{"compound": "Ca2Ga3", "space_group": "Fdd2, no. 43", "method": "DFT (r2SCAN)", "remark": "metallic, and in good metals electrons carry most of the heat", "bulk over shear modulus": 1.47, "longitudinal sound speed [km/s]": 4.74, "transverse sound speed [km/s]": 2.83, "mean sound speed [km/s]": 3.13, "Debye temperature [K]": 329, "minimum lattice thermal conductivity [W/(m K)]": 0.72}
{"compound": "Ba3SrSn4O12", "space_group": "Pmmm, no. 47", "method": "DFT (r2SCAN)", "bulk over shear modulus": 1.61, "longitudinal sound speed [km/s]": 6.49, "transverse sound speed [km/s]": 3.78, "mean sound speed [km/s]": 4.19, "Debye temperature [K]": 519, "minimum lattice thermal conductivity [W/(m K)]": 1.4}
{"compound": "Ba5Si4", "space_group": "C2/m, no. 12", "method": "DFT (r2SCAN)", "remark": "metallic, and in good metals electrons carry most of the heat", "bulk over shear modulus": 1.66, "longitudinal sound speed [km/s]": 3.48, "transverse sound speed [km/s]": 2.01, "mean sound speed [km/s]": 2.23, "Debye temperature [K]": 206, "minimum lattice thermal conductivity [W/(m K)]": 0.40}
{"compound": "Zr5Fe", "space_group": "C2/m, no. 12", "method": "DFT (r2SCAN)", "remark": "metallic, and in good metals electrons carry most of the heat", "bulk over shear modulus": 2.46, "longitudinal sound speed [km/s]": 4.71, "transverse sound speed [km/s]": 2.42, "mean sound speed [km/s]": 2.71, "Debye temperature [K]": 292, "minimum lattice thermal conductivity [W/(m K)]": 0.70}